Calculated properties

When orthorhombic BiSbO₂I₂ (space group Pmma) is calculated with r2SCAN+D4, the theoretical band gap is 1.6 eV.

When LuTh2Si6 (space group P6/mmm) is calculated with r2SCAN meta-GGA, the net magnetic moment μ is 0.0 μ_B/atom.

We ran r2SCAN meta-GGA on tetragonal YLa (space group P4/mmm) and found that its net magnetic moment μ is 0.0 μ_B/atom.

We ran r2SCAN meta-GGA on hexagonal BeHoSi (space group P6₃/mmc) and found that its bulk resistivity at room temperature is 16 micro-ohm cm.

We ran PET-OMAD, harmonic (on a structure that the potential relaxed and DFT didn't) on tetragonal InMo₂Ti₃ (space group P4/mmm) and found that its wavenumber of the lowest-lying q = 0 optical phonon computed with an ML potential (negative for an unstable mode) is 75 1/cm, its MLIP highest zone-center phonon frequency without the non-analytical correction is 294 1/cm, its MLIP-predicted frequency of the softest cell-doubling mode (negative for an unstable mode) is 31 1/cm, its imaginary soft-mode frequency from an ML potential (most negative value, 0 if none) is 0 1/cm, its MLIP maximum phonon frequency is 294 1/cm and its average vibrational frequency calculated with a machine-learned force field is 174 1/cm.

When KBaAu4 (space group P6/mmm) is calculated with r2SCAN meta-GGA, the E_f is -0.6 eV per atom.

When rhombohedral Pb₃As₂O₈ (space group R-3m) is calculated with r2SCAN+rVV10, the lowest optical phonon frequency at Γ is -71 1/cm and the max. Gamma-point phonon frequency (incl. LO/TO splitting) is 894 1/cm.

When rhombohedral LiBiC₂O₆ (space group R-3) is calculated with DD-r2SCANH with spin-orbit coupling, the theoretical band gap is 5.5 eV.

When ThPt (space group Cmcm) is calculated with r2SCAN meta-GGA, the transport spin polarisation P_t (negative for minority spin) is 0.0 %, the ħω_p (minimum over directions) is 4.64 eV, the largest principal value of the plasma frequency tensor is 5.28 eV, the resistivity–MFP product is 12.8 10⁻¹⁶ Ω m², the (ρλ)_min (best transport axis) is 11.8 10⁻¹⁶ Ω m² and the worst-axis ρλ product is 15.2 10⁻¹⁶ Ω m².

We ran r2SCAN meta-GGA on tetragonal Ni₂LiNaGe₂ (space group P4mm) and found that its E_f is -0.3 eV per atom.

When hexagonal RhSeBr (space group P6₃mc) is calculated with an independent-particle absorption spectrum (r2SCAN, shifted to HSE06's gap), the ε_∞ (IPA) is 9.64, the spread in the absorption edge across light polarizations is 0.02 eV and the theoretical absorption onset relative to the band gap is 0.30 eV.

When rhombohedral NiBeF₆ (space group R-3) is calculated with r2SCAN+U, the K_0 is 79 GPa.